DFT results

| Formula | Space group | Case | Functional | Result |
|---|---|---|---|---|
| CoPt2 | I4/mmm | +2% biaxial strain in the (001) plane | GGA-PBEsol | net spin moment 0.88 μ_B/atom |
| Hf2V3Rh | R-3m | +0.5% biaxial strain in the (0001) plane | r²SCAN | strain along the (0001) plane normal -0.496 % |
| Pb4HgS3Se2 | #139 | - | r²SCAN | volume per atom 27.3 Å3/atom |
| LaPtSn2Si | I4mm | on the lattice of LaPtGe2Si | PET-OMat-S (machine-learned potential) | polycrystalline shear modulus in the Voigt-Reuss-Hill approximation 50.39 GPa; Young's modulus (Voigt–Reuss–Hill average) 138.0 GPa; C11 241.4 GPa; C12 113.0 GPa; C13 162.7 GPa; C33 238.8 GPa |
| Ag8Cu | #12 | (100) in-plane biaxial strain of +4.5% | r²SCAN | volume per atom 17.5 Å3/atom |
| InGaNSb | #156 | P = 3 GPa | r²SCAN | density of electronic states g(E) within roughly 0.2 eV on either side of the Fermi level 0.247 states/eV per atom |
| ScMn2Ga4 | #139 | - | GGA-PBEsol | polycrystalline transverse sound velocity 3.070 km/s; Debye temperature ΘD from the average sound velocity 417.6 K |
| PtAg3 | #221 | - | GGA-PBEsol | polycrystalline longitudinal sound velocity 3.974 km/s; polycrystalline transverse sound velocity 1.800 km/s; Debye temperature ΘD from the average sound velocity 239.2 K |
| Cu2ZnGeTe4 | I-4 | +1% uniaxial strain along [001] | PET-OMAD-S (machine-learned potential) | E_strain 0.326 meV/atom; stress along the uniaxial loading direction (positive for tension) 0.394 GPa |
| HfPtMn | I4mm | - | HISS | density of electronic states g(E) within roughly 0.4 eV on either side of the Fermi level 0.437 states/eV per atom; largest local spin magnetic moment μ_spin 4.322 μB |
| MoO2 | #205 | +3.6% shear deformation between [001] and [110] | HSE06 | net spin moment 0.67 μ_B/atom |
| Cr2MoAu12 | I4/m | - | PBEsol+SOC | net spin moment 0.52 μ_B/atom |